Q: What does PET-MAD-S 1.6 (machine-learned potential) give for Zn3Sb2S2Cl8 (#12)?
A: The compression modulus is 25 GPa.

Q: What does DFT-PBEsol give for cubic Ba2BiTaO6 (Fm-3m)?
A: The cell volume per atom is 16 Å³ per atom.